Calculated properties

Crystal, Space group, Case, Functional, Remark, Result, measured
LaRuPbSi, "P21/m, no. 11", -, r2SCAN, -, mean density of states in a window of roughly ±0.2 eV centred on EF 0.382 states/eV per atom; arithmetic mean of the Voigt and Reuss shear moduli 49.24 GPa; polycrystalline Young's modulus (Hill) 126.3 GPa; Hill-averaged Poisson ratio 0.283; aggregate compressional wave velocity VP 4.301 km s⁻¹; aggregate shear-wave velocity VS 2.367 km s⁻¹, -
FePt4PdSb, "P4/mmm, no. 123", -, N12, -, net magnetic moment μ 0.00 Bohr magnetons per atom, -
RbCd4Bi3, P4/mmm, -, r2SCAN+D3(BJ), doubtful, mean density of states in a window of roughly ±0.2 eV centred on EF 0.120 states/eV per atom, -
Mn2N, "P63/mmc, no. 194", -, optB88-vdW, -, mean density of states in a window of roughly ±0.2 eV centred on EF 0.905 states/eV per atom, -
MgZnBi4Se8, "R3m, no. 160", -, MACE-MPA-0 (machine-learned potential), -, formation energy -0.46 eV/atom, -
Zr8Co2N, C2/m, +1.2% uniaxial strain along [010], SevenNet-0 (machine-learned potential), -, atomic volume 19.0 Å³/atom, -
CaLa3Pd2Si2, P1, -, r2SCAN+rVV10, -, mean density of states in a window of roughly ±0.4 eV centred on EF 0.644 states/eV per atom, -
ScSb3Se4Te2, -, atomically thin sheet, PBEsol, doubtful, ionization potential 5.59 eV, -
Nb4MoSi3C8, P3m1, -, PET-OMat-S (machine-learned potential), -, atomic volume 12.8 Å³/atom, -
HfFeCd4, "F-43m, no. 216", -, SevenNet-l3i5 (machine-learned potential), not the ground state, arithmetic mean of the Voigt and Reuss shear moduli 17.17 GPa; polycrystalline Young's modulus (Hill) 47.05 GPa; elastic constant C11 76.18 GPa; elastic constant C12 52.57 GPa; elastic constant C44 22.07 GPa; Hill-averaged Poisson ratio 0.370, -
rock-salt SnTe, -, uniaxially strained by -0.8% along [001], r2SCAN, -, density 6.361 g cm⁻³; average nearest-neighbor distance ⟨dNN⟩ 3.162 Å; shortest Te–neighbor distance in the first coordination shell 3.162 Å; first-shell Te bond distance (max.) 3.189 Å; mean transverse strain ε_trans 0.022 %, "unstrained SnTe (cubic, Fm-3m): density = 6.445 g/cm³ (298 K)"
Zr4SnSe10, "C2/m, no. 12", -, HSE06+D3(BJ), -, calculated Eg 0.77 eV, -
Ta3Pd, "Cmcm, no. 63", -, PBEsol, -, calculated Eg 0.00 eV, -
WAl5, "R32, no. 155", -, r2SCAN+SOC, -, calculated Eg 0.00 eV, -
La2BiAsO4Te2, "Amm2, no. 38", -, r2SCAN, -, formation energy -2.01 eV/atom, -
TiPtSi2, "Pmmm, no. 47", -, BLYP, -, calculated Eg 0.00 eV, -